DFT results

crystal, symmetry, case, theory, remark, result
beta-Si₃N₄, #176, "nitrogen on the silicon site (NSi), total magnetic moment 1 μB for q = -4 and 0 μB for q = -5", HISS, one charge is never the lowest (negative U); the same atoms are lower as another defect; an unsure charge correction; such values missed their lab check, "vertical photoionisation energy for electron release from charge state -5 3.01 eV; photon energy of vertical emission on hole capture at charge -5, if radiative 3.62 eV"
monoclinic HfO₂, #14, "indium replacing hafnium (InHf), total magnetic moment 2 μB for q = +1 and 1 μB for q = 0", DD-r2SCAN, the same atoms are lower as another defect; the host also self-traps holes; such values missed their lab check, vertical absorption energy for exciting a valence band electron to the defect at charge +1 2.11 eV
InGaZnO4, P2/m, "Si on Ga's site next to a vacancy of O, with its cations ordered, on the O site with 1 Ga + 3 In neighbours at a mean 2.15 Å, net spin 1 μB at charge +2 and 0 μB at charge +1, in a metastable form at charge +1", HISS, one charge is never the lowest (negative U); the pair isn't bound at some charges; such values missed their lab check, "vertical photoionisation energy for electron release from charge state +1 1.86 eV; photon energy of vertical emission on hole capture at charge +1, if radiative 2.19 eV"
4H-SiC, -, "interstitial carbon (Cᵢ), total magnetic moment 1 μB for q = -1 and 0 μB for q = -2", r2SCAN, such energies were too low in their lab check, "vertical photoionisation energy for electron release from charge state -2 0.69 eV; photon energy of vertical emission on hole capture at charge -2, if radiative 1.92 eV"
CuAu-type InGaAs₂, -, "vacant indium site (VIn), total magnetic moment 2 μB for q = -1 and 1 μB for q = -2", HISS, such values missed their lab check, "vertical photoionisation energy for electron release from charge state -2 0.49 eV; photon energy of vertical emission on hole capture at charge -2, if radiative 0.46 eV"
quartz (SiO₂), #154, "gold replacing silicon (AuSi), overall spin moment 1 μB when the defect charge is -2, 0 μB when it is -3, metastable arrangement when it is -2", r2SCAN, an unsure charge correction; such energies were too low in their lab check, "vertical photoionisation energy for electron release from charge state -3 2.18 eV; photon energy of vertical emission on hole capture at charge -3, if radiative 4.43 eV"
β-Ga2O3, C2/m, "interstitial Ga, net spin 1 μB at charge +2 and 0 μB at charge +1", r2SCAN, one charge is never the lowest (negative U); such energies were too low in their lab check, vertical photoionisation energy for electron release from charge state +1 1.50 eV
HfZrO₄, #7, "tungsten replacing hafnium (WHf), total magnetic moment 1 μB for q = -3 and 0 μB for q = -4", DD-r2SCAN, such values missed their lab check, vertical photoionisation energy for electron release from charge state -4 1.70 eV
m-ZrO₂, -, "tungsten replacing zirconium (WZr), total magnetic moment 2 μB for q = 0 and 3 μB for q = -1", HSE06, such energies were too low in their lab check, vertical photoionisation energy for electron release from charge state -1 1.80 eV
α-GaN, -, "lead replacing gallium (PbGa), total magnetic moment 1 μB for q = 0 and 0 μB for q = -1", DD-r2SCAN, such values missed their lab check, "vertical photoionisation energy for electron release from charge state -1 1.05 eV; photon energy of vertical emission on hole capture at charge -1, if radiative 2.64 eV"
diamond cubic Si, Fd-3m, "interstitial Ca, net spin 1 μB at charge +1 and 2 μB at charge 0", HSE06, the spin is unsure; depends on the cell's size; such energies were too low in their lab check, "vertical photoionisation energy for electron release from charge state 0 0.05 eV; photon energy of vertical emission on hole capture at charge 0, if radiative 1.08 eV; vertical absorption energy for exciting a valence band electron to the defect at charge +1 1.12 eV"